Computed values

Crystal  Space group  Functional  Sr NQCC (absolute value) [MHz]  Position of the highest-frequency peak in the strontium NQR spectrum [MHz]  V_zz(Ru) [×10²¹ V/m²]  Ru-site field-gradient asymmetry parameter  Ru NQCC (absolute value) [MHz]  Position of the highest-frequency peak in the ruthenium NQR spectrum [MHz]
KSr2RuO5  Immm  r²SCAN  32.5  5.17  8.37  0.33  93.1  27.4